DFT results

Q: What does optB88-vdW give for CrFe<sub>2</sub>ScN (space group P4/mmm)?
A: The DOS within ~0.4 eV of E<sub>F</sub> is 0.937 states/eV per atom, the near-E<sub>F</sub> spin polarization is -7.81 % and the largest local spin magnetic moment μ<sub>spin</sub> is 1.347 Bohr magnetons.

Task: estimate the DFT (r2SCAN) result for ordered Hf<sub>0.5</sub>Zr<sub>1.5</sub>TaN<sub>3</sub> (space group C2).
Answer: DOS within ~0.4 eV of E<sub>F</sub> 0.342 states/eV per atom and Γ-point frequency of the computational cell's topmost phonon branch 574.2 cm-1

Q: What does vdW-DF3-opt2 give for β-CoGa?
A: The DOS within ~0.4 eV of E<sub>F</sub> is 0.624 states/eV per atom.

Q: What does HSE12s give for L12 CrNi<sub>3</sub> (remark: doubtful: the cell isn't fully relaxed)?
A: The DOS within ~0.4 eV of E<sub>F</sub> is 0.214 states/eV per atom, the near-E<sub>F</sub> spin polarization is -10.63 % and the largest local spin magnetic moment μ<sub>spin</sub> is 4.047 Bohr magnetons.

Task: estimate the SCAN result for Cr<sub>4</sub>Ga (space group I4/m).
Answer: DOS within ~0.4 eV of E<sub>F</sub> 0.631 states/eV per atom

Q: What does DFT (LDA) give for Ti4SnGeAs2Te4 (space group I-42m) (at 1.5 GPa)?
A: The DOS within ~0.4 eV of E<sub>F</sub> is 0.504 states/eV per atom.

Q: What does DFT (LDA) give for NiPdSi4 (space group P4/mmm)?
A: The DOS within ~0.4 eV of E<sub>F</sub> is 0.302 states/eV per atom.

Task: estimate the DFT (r2SCAN) result for HfTaPt<sub>10</sub> (space group C2/m).
Answer: DOS within ~0.4 eV of E<sub>F</sub> 0.700 states/eV per atom

Task: estimate the LDA (VWN) result for MgMnPt2 (space group Pmmm) (at 4.5 GPa).
Answer: DOS within ~0.4 eV of E<sub>F</sub> 0.400 states/eV per atom and largest local spin magnetic moment μ<sub>spin</sub> 3.744 Bohr magnetons

Q: What does hybrid DFT (HSE06) give for TiIrGe (space group F-43m)?
A: The DOS within ~0.4 eV of E<sub>F</sub> is 0.945 states/eV per atom.

Task: estimate the SOGGA result for Nb<sub>4</sub>Rh<sub>4</sub>Sn<sub>3</sub>Sb (space group P-43m).
Answer: DOS within ~0.4 eV of E<sub>F</sub> 0.834 states/eV per atom

Q: What does r²SCAN+SOC give for CuAu-I-type MnPd?
A: The DOS within ~0.4 eV of E<sub>F</sub> is 0.412 states/eV per atom, the largest local spin magnetic moment μ<sub>spin</sub> is 4.169 Bohr magnetons and the largest orbital moment magnitude on any atom is 0.005 Bohr magnetons.
Experiment gives MnPd (CuAuI type, P4/mmm) an ordered moment of 4.4 μB (for Mn, 298 K, neutron diffraction).